Computed values

With DD-r2SCANH with spin-orbit coupling, we obtain for TaBO4 in I41/amd an energy by which the lowest direct gap exceeds the band gap with the DD-r2SCANH functional of 0.04 eV.
With DD-r2SCANH with spin-orbit coupling, we obtain for SrRbCl3 in P4/mmm an energy by which the lowest direct gap exceeds the band gap with the DD-r2SCANH functional of 0.01 eV.
With DD-r2SCANH with spin-orbit coupling, we obtain for delafossite YCuO2 in R-3m an energy by which the lowest direct gap exceeds the band gap with the DD-r2SCANH functional of 0.09 eV.
Calculations on LuOCl in Pmmn with DD-r2SCANH with spin-orbit coupling yield an energy by which the lowest direct gap exceeds the band gap with the DD-r2SCANH functional of 0.00 eV.
With DD-r2SCANH with spin-orbit coupling, we obtain for Au4Br3Cl in Cmm2 an energy by which the lowest direct gap exceeds the band gap with the DD-r2SCANH functional of 0.00 eV.
With DD-r2SCANH with spin-orbit coupling, we obtain for Li4K2Te3 in I4/mmm an energy by which the lowest direct gap exceeds the band gap with the DD-r2SCANH functional of 0.00 eV.
With DD-r2SCANH, we obtain for Li2CO3 in P3121 an energy by which the lowest direct gap exceeds the band gap with the DD-r2SCANH functional of 0.17 eV.
Calculations on MgTeO3·6H2O in R3 with DD-r2SCANH with spin-orbit coupling yield an energy by which the lowest direct gap exceeds the band gap with the DD-r2SCANH functional of 0.04 eV.
With DD-r2SCANH with spin-orbit coupling, we obtain for RaCsF3 in R3c an energy by which the lowest direct gap exceeds the band gap with the DD-r2SCANH functional of 0.00 eV.
Calculations on Cu3PSeS3 in Pmn21 with DD-r2SCANH with spin-orbit coupling yield an energy by which the lowest direct gap exceeds the band gap with the DD-r2SCANH functional of 0.00 eV.
Calculations on Rb2AgIrCl6 in Fm-3m with DD-r2SCANH with spin-orbit coupling yield an energy by which the lowest direct gap exceeds the band gap with the DD-r2SCANH functional of 0.00 eV.
Calculations on NiSe6Br2 in P-1 with DD-r2SCANH with spin-orbit coupling yield an energy by which the lowest direct gap exceeds the band gap with the DD-r2SCANH functional of 0.00 eV.
With DD-r2SCANH with spin-orbit coupling, we obtain for AcNaO2 in C2/c an energy by which the lowest direct gap exceeds the band gap with the DD-r2SCANH functional of 0.18 eV.
With DD-r2SCANH, we obtain for SiPN3 in C2/m an energy by which the lowest direct gap exceeds the band gap with the DD-r2SCANH functional of 0.64 eV.
Calculations on KScS2O8 in R3 with DD-r2SCANH yield an energy by which the lowest direct gap exceeds the band gap with the DD-r2SCANH functional of 0.08 eV.
Calculations on NaB2F7 in R-3 with DD-r2SCANH yield an energy by which the lowest direct gap exceeds the band gap with the DD-r2SCANH functional of 0.08 eV.